Formula & System & Theory & Remark & a$_{iso}$(¹⁴N) [MHz] & Dipolar hyperfine coupling T of ¹⁴N (A∥ = A$_{iso}$ + 2T) [MHz] \\
\hline
2H-AlN & boron-for-aluminum substitution complexed with a magnesium-for-aluminum substitution, charge 0, spin 1/2, about Cs symmetry, nucleus: N with 4 Al at 1.88 to 1.89 Å, 2.9 Å from the atom with the most spin, mean of 2 alike & r²SCAN on HSE06 geometries & in a test radical the isotropic part was over 25% off the all-electron value & 4.55 & 2.54 \\